- wurtzite zinc monoxide, Ag-S pair (Ag_Zn–S_O), net charge +3 e: DFT-r2SCAN (remark: such values missed their lab check, which had only other elements) initial-state Zn 2p ΔBE referenced to the defect-free host (1 atom, distance to defect center 3.0 Å, algebraic minimum over 2 nonequivalent sites at that distance) 2.11 eV, Zn 2p BE shift vs. defect-free bulk in the initial-state approximation (single atom 3.0 Å from the defect centre, higher-valued of 2 environments at this distance) 2.33 eV, initial-state Zn 2p BE shift vs. pristine bulk (one atom, 3.1 Å from defect center) 2.04 eV, initial-state Zn 2p BE shift vs. pristine bulk (one atom, 3.2 Å from defect center) 1.80 eV, initial-state Zn 2p BE shift vs. pristine bulk (one atom, 3.4 Å from defect center) 1.57 eV, initial-state Zn 2p ΔBE referenced to the defect-free host (1 atom, distance to defect center 3.5 Å, algebraic minimum over 2 nonequivalent sites at that distance) 0.91 eV
- InGaZnO4 (P2/m), Ga on Zn's site next to Zn on Ga's site, Ga and Zn ordered in rows, charge 0: DFT-r2SCAN (remark: such values missed their lab check, which had only other elements) initial-state Zn 2p BE shift vs. pristine bulk (one atom, 1.6 Å from defect center) -0.03 eV, initial-state Ga 2p BE shift vs. pristine bulk (one atom, 1.6 Å from defect center) 0.12 eV, initial-state Ga 2p ΔBE referenced to the defect-free host (1 atom, distance to defect center 2.8 Å, algebraic minimum over 2 nonequivalent sites at that distance) -0.11 eV, Ga 2p BE shift vs. defect-free bulk in the initial-state approximation (single atom 2.8 Å from the defect centre, higher-valued of 2 environments at this distance) 0.13 eV, initial-state Zn 2p ΔBE referenced to the defect-free host (1 atom, distance to defect center 2.8 Å, algebraic minimum over 2 nonequivalent sites at that distance) -0.12 eV, Zn 2p BE shift vs. defect-free bulk in the initial-state approximation (single atom 2.8 Å from the defect centre, higher-valued of 2 environments at this distance) 0.10 eV